SevenNet-l3i5 (machine-learned potential) predicts that CeTeF (P4/nmm) has a G_VRH of 20.21 GPa, a Hill-averaged Young's modulus of 53.29 GPa, a C11 of 88.30 GPa, a C12 of 49.81 GPa, a C13 of 32.92 GPa and a C33 of 54.36 GPa.
MACE-MPA-0 (machine-learned potential) predicts that PbSb2O6 (Pmma) has a G_VRH of 30.66 GPa, a Hill-averaged Young's modulus of 82.85 GPa, a Poisson's ratio (Hill) of 0.351, a polycrystalline longitudinal elastic wave velocity v_l of 4.348 km s⁻¹, a polycrystalline transverse sound velocity of 2.082 km s⁻¹ and a θ_D^el of 287.4 K.
GGA-PBEsol gives ordered Hg0.5Mg0.5S0.75Te0.25 (P4mm) a reflectance at 589 nm of 29.50 %, an index of refraction n for 589 nm light of 2.908, an extinction coefficient at 589 nm of 1.108, an index of refraction n for 193 nm light of 1.829 and an extinction coefficient at 193 nm of 1.863.
GFN1-xTB (tight binding) predicts that B5N3As2 (Cm) ((001) biaxial strain, ε = -1%) has an average volume per atom of 8.5 A^3/atom.
GGA-PBEsol gives Al3B4N7 (R3m) a theoretical band gap E_g of 2.88 eV.
GW (G₀W₀@HSE06) gives CdAuF5 (P-1) (-2.25% (001) biaxial strain, out-of-plane dimension fixed) a theoretical band gap E_g of 6.70 eV.
GFN1-xTB (tight binding) predicts that SnGe5 (Cm) (P = 2 GPa) has an average volume per atom of 24.8 A^3/atom.
TASK predicts that La2Ni4InSi3 (P-4m2) has a reflectance at 589 nm of 48.65 %, an index of refraction n for 589 nm light of 2.472, an extinction coefficient at 589 nm of 2.684, an index of refraction n for 193 nm light of 1.752 and an extinction coefficient at 193 nm of 1.970.